ZrTiN (Cmmm), neutral N vacancy (next to 4 Ti and 2 Zr), 24-atom cell, from the pure elements | GGA-PBEsol | formation enthalpy: 4.4 eV
Cu2SeBr (R3m), (11-20) surface, 5.8 Å film | rSCAN (remark: doubtful: it includes the strain energy of another functional's geometry) | specific surface energy: 0.3 J m⁻²
NbTaO3Se (P31m) | MACE-MPA-0 (machine-learned potential) (remark: doubtful: it includes the strain energy of another functional's geometry) | ΔE_mix vs. P3m1 Ta2O3Se and P3m1 Nb2O3Se: 3.887 meV atom⁻¹
TaNbO5 (Pmn21), (100) surface, 3.8 Å film | LDA | calculated direct band gap: 2.843 eV
PtNiCo6Si8 (R3) | GFN1-xTB (tight binding) | bulk modulus K: 155 GPa
ordered Sc0.25Al0.75N (Pm-3m), neutral missing Al atom (v(Al)), periodic cell with 32 atoms | optB86b-vdW (remark: doubtful) | total magnetic moment per cell: 0.140 μ_B | largest on-site spin moment: 0.015 μ_B
Sn2GeSeTe2 (P3m1), (11-20) surface, 8.7 Å film | GGA-PBE | ⟨d_NN⟩: 2.805 Å | z_max − z_min of the slab's atomic positions: 6.809 Å | shortest nearest-neighbor distance: 2.609 Å
TaTiSi4 (Amm2), neutral missing Si atom (v(Si)) (site 3 of 4), periodic cell with 30 atoms | r²SCAN | DOS within ~0.4 eV of E_F: 0.297 states/eV per atom
trigonal Te (P3221), substitutional Br atom (Br(Te)), 1/27 substitution | GGA-PBEsol (remark: doubtful) | substitution energy: -0.2 eV
NiCoGeSi (010) surface (Pmc21), 17.8 Å thick film | GGA-PBE | specific surface energy: 1.9 J m⁻²
Ni2InSb (Pmn21), (100) surface, 3.8 Å film | GGA-PBEsol | ⟨d_NN⟩: 2.471 Å | z_max − z_min of the slab's atomic positions: 3.173 Å | shortest nearest-neighbor distance: 2.441 Å
Ni2RbCsCl6 (P-6m2) | GGA-PBE | mean atomic volume: 27 A^3/atom